Compound & System & Functional & Remark & Result \\
\hline
c-Si & Te substitutional paired with a C substitutional, charge +1, spin 1/2, about C3v symmetry, nucleus: Si with 1 C at 1.92 Å and 3 Si at 2.36 to 2.41 Å, 1.92 Å from the atom with the most spin, mean of 3 alike & HSE06 & sensitive to the k-mesh & spin density integrated over the atom's Voronoi cell 0.002 electrons; atomic s spin population ρ$_{s}$ (PAW sphere) -0.003 electrons; p-projected spin magnetization within the atom's PAW sphere -0.012 electrons; atomic d spin population ρ$_{d}$ (PAW sphere) 0.009 electrons \\
4H-SiC & vanadium dopant on a Si site paired with a C antisite on the Si site, 4H polytype, charge -1, spin 1, on the quasi-cubic site of Si and the quasi-cubic site of Si, about C1 symmetry, nucleus: Si with 4 C at 1.88 to 1.92 Å, 3.03 Å from the atom with the most spin & r2SCAN on HSE06 geometries & - & spin density integrated over the atom's Voronoi cell 0.013 electrons \\
monoclinic HfO$_{2}$ & F interstitial paired with a S dopant on an O site, charge 0, spin 1/2, on the O site with 3 Hf at a mean 2.08 Å, about C1 symmetry, nucleus: Hf with 7 O at 2.04 to 2.24 Å, 4.08 Å from the atom with the most spin & HSE06 & this charge is never the stable one & spin density integrated over the atom's Voronoi cell 0.007 electrons; p-projected spin magnetization within the atom's PAW sphere 0.001 electrons; atomic d spin population ρ$_{d}$ (PAW sphere) 0.006 electrons \\